Simulation summary

We ran r2SCAN on the (010) facet of Th$_2$U$_2$Hf$_5$P$_{10}$ in P-1, no. 2 and found that its surface energy is 1.2 J/m². We ran r2SCAN on the (010) facet of orthorhombic rhodium monosilicide and found that its surface energy is 1.9 J/m². We ran PBEsol on the (010) surface of Ta3NbSi2 in Cmmm and found that its surface energy is 3.0 J/m². When the (120) facet of Sc$_2$TiO$_5$ in P2$_1$/m, no. 11 is calculated with r2SCAN, the surface energy is 1.2 J/m².